Computed values

DFT (PBEsol) gives the Pt3Ni (11-20) surface [No. 166] (d_slab = 8.2 Å) a N(E) within ~0.2 eV of EF of 1.885 states/eV per atom, a spin polarization around the Fermi energy of -27.93 % and a largest on-site spin moment of 0.895 μ_B. r2SCAN meta-GGA gives the ordered Ba0.5Sr0.5Te (110) surface [No. 123] (d_slab = 13.6 Å) an E_surf of 0.29 J m-2. r2SCAN meta-GGA predicts that Ga5Ge [No. 65] has a unit cell dimension a of 4.783 Å, a b-axis length of 11.77 Å, a lattice constant c of 3.871 Å, a density of 6.422 g cm⁻³, a mean nearest-neighbour (NN) spacing of 2.753 Å and a smallest interatomic separation of 2.750 Å. DFT (PBEsol) predicts that trisodium antimonate [No. 91] (remark: doubtful) has a directional harmonic mean hole mass ⟨1/mh*⟩⁻¹ of 7.277 m0. r2SCAN meta-GGA gives the ZrAuIn (10-10) surface [No. 189] (d_slab = 18.7 Å) a N(E) within ~0.2 eV of EF of 0.603 states/eV per atom. HSE06 hybrid DFT predicts that Mg5BeNiO8 [No. 71] (remark: doubtful: the cell and its end members may not have kept one structure) has a ΔH_mix relative to Mg6NiO8 (Fm-3m) and Be6NiO8 (Fm-3m) of 48.65 meV/atom. DFT (PBEsol) predicts that Nb5Mo4Fe [P4/mmm] has a S-wave velocity of the polycrystalline material of 2.925 km s⁻¹ and a Debye temperature from elastic constants of 389.3 K. HSE06 hybrid DFT gives Mn replacing Fe (site 2 of 2) in Fe4CoNi15 [No. 123] (with 25% manganese) a N(E) within ~0.4 eV of EF of 0.199 states/eV per atom, a spin polarization around the Fermi energy of 1.45 %, a total spin magnetic moment of the cell of 28.14 μ_B and a largest on-site spin moment of 3.962 μ_B. mBEEF predicts that Pd2AgGa [No. 123] has a N(E) within ~0.2 eV of EF of 0.284 states/eV per atom and a Fermi velocity averaged over the Fermi surface of 8.747 10⁵ m/s. DFT-LDA predicts that the (010) surface of AgTlS [Pnma] (8.7 Å film) has a calculated direct gap Eg,dir of 1.301 eV. DFT (PBEsol) predicts that Ba2SbSnP [No. 11] (remark: doubtful: it relaxed to a cell whose proportions differ from the given one's by over 8%) has a softest optical mode frequency at q = 0 (negative if unstable) of 33.64 cm-1. r2SCAN meta-GGA gives CrCo3Rh5 [No. 44] (remark: doubtful: the cells may be in different spin or electronic states, so their differences needn't come from the stated change) a spin polarization around the Fermi energy of -0.38 %, a largest on-site spin moment of 2.276 μ_B and a ΔH_mix relative to CrRh8 (I4/mmm) and CrCo8 (I4/mmm) of 39.42 meV/atom. r2SCAN meta-GGA predicts that the RuPdP (110) surface [No. 216] (d_slab = 5.9 Å) has a workfunction of 4.92 eV. DFT (PBEsol) predicts that a neutral Al-on-Co antisite defect in YCoAl5 [No. 123] (calculated in a cell of 28 atoms) has a N(E) within ~0.4 eV of EF of 0.339 states/eV per atom. r2SCAN+rVV10 gives the RuNiSi (001) surface [No. 62] (d_slab = 10.4 Å) a calculated Eg of 0.00 eV. HISS gives Zn replacing Mn in MnFe4 [No. 166] (substituted fraction x = 1/7) a N(E) within ~0.4 eV of EF of 0.286 states/eV per atom, a spin polarization around the Fermi energy of -36.22 %, a total spin magnetic moment of the cell of 99.77 μ_B and a largest on-site spin moment of 3.769 μ_B.